Computed values

GGA-PBEsol predicts that MnNi3Se4 (P-43m) has an a-axis length of 5.271 Å, a crystal density of 6.202 g/cm^3, an average distance from each atom to its closest neighbor of 2.284 Å and an average bond length from Se to its 4 closest atoms of 2.284 Å.
GGA-PBEsol predicts that tetragonal Co2B (I4/mcm) has an a-axis length of 4.902 Å and a c-axis lattice parameter of 4.186 Å. Experiment gives it a = 5.016, c = 4.221 Å (C16 type).